r²SCAN+rVV10 shifted to the HSE06 gap run on BaS4Sb2 (P21/c, #14) finished: refractive index at long wavelengths = 2.83, electronic permittivity = 8.03, refractive index at 589 nm = 3.24, birefringence at long wavelengths = 0.325, birefringence at 589 nm = 0.545, onset of direct absorption at 1 per μm = 2.32 eV